When the gas-phase dissociation HfCl3(OiPr) → HfCl2(OiPr) + Cl is calculated with r²SCAN-D4//ωB97X-D3(BJ) (remark: not checked against measurements), the bond dissociation energy at 0 K is 5.30 eV. When the gas-phase dissociation TMDSO → (CH3)2SiHOSi(CH3)2 + H (parent molecule: 1,1,3,3-tetramethyldisiloxane) is calculated with PBE0-D3(BJ)//ωB97X-D3(BJ) (remark: not checked against measurements), the bond dissociation energy at 0 K is 3.80 eV. We ran PBE0-D3(BJ)//ωB97X-D3(BJ) on the gas-phase dissociation BCl2(NMe2) → BCl2 + NMe2 (remark: not checked against measurements) and found that its bond dissociation energy at 0 K is 5.19 eV. We ran B2GP-PLYP-D3(BJ)//ωB97X-D3(BJ) on the gas-phase dissociation ZnMe(NSi2H6) → ZnMe + NSi2H6 (remark: not checked against measurements) and found that its bond dissociation energy at 0 K is 4.17 eV. When the gas-phase dissociation GaMe(SMe) → Ga(SMe) + CH3 is calculated with B2GP-PLYP-D3(BJ)//ωB97X-D3(BJ) (remark: not checked against measurements), the bond dissociation energy at 0 K is 1.16 eV. When the gas-phase bond fission of ClF₂ yielding ClF + F is calculated with CCSD(T)//ωB97X-D3(BJ) (remark: not checked against measurements), the bond dissociation energy at 0 K is 0.60 eV. We ran ωB97M-V//ωB97X-D3(BJ) on homolytic cleavage of the Cd–H bond in gaseous CdH (remark: not checked against measurements) and found that its bond dissociation energy at 0 K is 0.82 eV. When the gas-phase dissociation CH3C≡CH → CH3CC + H (parent molecule: propyne) is calculated with CCSD(T)//ωB97X-D3(BJ) (remark: not checked against measurements), the bond dissociation energy at 0 K is 5.70 eV. When the gas-phase dissociation ZnMe(OEt) → ZnMe + OEt is calculated with ωB97M-V//ωB97X-D3(BJ) (remark: not checked against measurements; a structure keeps a stray imaginary mode), the bond dissociation energy at 0 K is 3.67 eV. When the gas-phase bond fission of NbOCl₃ yielding NbOCl₂ + Cl is calculated with CCSD(T)//ωB97X-D3(BJ) (remark: not checked against measurements; some of this molecule's thresholds have a large triples correction), the bond dissociation energy at 0 K is 4.46 eV. When the gas-phase dissociation SiH3(OPh) → SiH3 + OPh is calculated with PBE0-D3(BJ)//ωB97X-D3(BJ) (remark: not checked against measurements), the bond dissociation energy at 0 K is 3.71 eV. We ran PBE0-D3(BJ)//ωB97X-D3(BJ) on the gas-phase bond fission of AsH₂(NCO) yielding AsH(NCO) + H (remark: not checked against measurements) and found that its bond dissociation energy at 0 K is 2.82 eV. We ran CCSD(T)//ωB97X-D3(BJ) on the gas-phase bond fission of Nb(O)H yielding NbH + O (remark: not checked against measurements; some of this molecule's thresholds have a large triples correction) and found that its bond dissociation energy at 0 K is 7.76 eV. When the gas-phase bond fission of Si(O)HBr yielding Si(O)H + Br is calculated with PBE0-D3(BJ)//ωB97X-D3(BJ) (remark: not checked against measurements), the bond dissociation energy at 0 K is 3.72 eV. We ran CCSD(T)//ωB97X-D3(BJ) on the gas-phase dissociation SiH3(OSiMe3) → SiH3 + OSiMe3 (remark: not checked against measurements) and found that its bond dissociation energy at 0 K is 5.56 eV. We ran CCSD(T)//ωB97X-D3(BJ) on homolytic cleavage of the Ca–S bond in gaseous CaS (remark: not checked against measurements) and found that its bond dissociation energy at 0 K is 3.17 eV. When the gas-phase bond fission of PF₂Br yielding PFBr + F is calculated with ωB97M-V//ωB97X-D3(BJ) (remark: not checked against measurements), the bond dissociation energy at 0 K is 5.30 eV. When the gas-phase bond fission of VO₂Br yielding VOBr + O is calculated with r²SCAN-D4//ωB97X-D3(BJ) (remark: not checked against measurements), the bond dissociation energy at 0 K is 5.99 eV. We ran ωB97M-V//ωB97X-D3(BJ) on the gas-phase bond fission of GeOI yielding GeI + O (remark: not checked against measurements) and found that its bond dissociation energy at 0 K is 4.05 eV. When the gas-phase bond fission of SiCl(NH₂) yielding Si(NH₂) + Cl is calculated with CCSD(T)//ωB97X-D3(BJ) (remark: not checked against measurements), the bond dissociation energy at 0 K is 4.47 eV. When the gas-phase bond fission of WOCl₄ yielding WCl₄ + O is calculated with r²SCAN-D4//ωB97X-D3(BJ) (remark: not checked against measurements), the bond dissociation energy at 0 K is 6.37 eV. When the gas-phase dissociation Ti(NEt2) → Ti + NEt2 is calculated with B2GP-PLYP-D3(BJ)//ωB97X-D3(BJ) (remark: not checked against measurements; a ground state's spin is unsure; an electronic state is unsure), the bond dissociation energy at 0 K is 2.73 eV. We ran CCSD(T)//ωB97X-D3(BJ) on the gas-phase bond fission of NiOI yielding NiI + O (remark: not checked against measurements) and found that its bond dissociation energy at 0 K is 3.27 eV. We ran B2GP-PLYP-D3(BJ)//ωB97X-D3(BJ) on the gas-phase bond fission of ZrOCl yielding ZrCl + O (remark: not checked against measurements; a ground state's spin is unsure) and found that its bond dissociation energy at 0 K is 8.07 eV. When the gas-phase bond fission of SF₃ yielding SF₂ + F is calculated with ωB97M-V//ωB97X-D3(BJ) (remark: not checked against measurements), the bond dissociation energy at 0 K is 2.45 eV. When the gas-phase dissociation EtCOMe → CH3CO + C2H5 (parent molecule: 2-butanone) is calculated with PBE0-D3(BJ)//ωB97X-D3(BJ) (remark: not checked against measurements), the bond dissociation energy at 0 K is 3.43 eV. We ran B2GP-PLYP-D3(BJ)//ωB97X-D3(BJ) on the gas-phase dissociation AuS → Au + S (remark: not checked against measurements; includes a large, rough spin-orbit shift) and found that its bond dissociation energy at 0 K is 2.65 eV. When the gas-phase dissociation SiEt(OMe)3 → Si(OMe)3 + C2H5 is calculated with B2GP-PLYP-D3(BJ)//ωB97X-D3(BJ) (remark: not checked against measurements), the bond dissociation energy at 0 K is 3.88 eV. When the gas-phase dissociation NEtMe → C2H5 + NMe (parent molecule: ethylmethylaminyl radical) is calculated with B2GP-PLYP-D3(BJ)//ωB97X-D3(BJ) (remark: not checked against measurements), the bond dissociation energy at 0 K is 3.01 eV. When the gas-phase dissociation ZrF4(OMe2) → ZrF3(OMe2) + F is calculated with PBE0-D3(BJ)//ωB97X-D3(BJ) (remark: not checked against measurements), the bond dissociation energy at 0 K is 6.61 eV. When the gas-phase bond fission of BrNO yielding NO + Br is calculated with r²SCAN-D4//ωB97X-D3(BJ) (remark: not checked against measurements), the bond dissociation energy at 0 K is 1.52 eV. When the gas-phase bond fission of InHFCl yielding InHCl + F is calculated with B2GP-PLYP-D3(BJ)//ωB97X-D3(BJ) (remark: not checked against measurements), the bond dissociation energy at 0 K is 4.74 eV.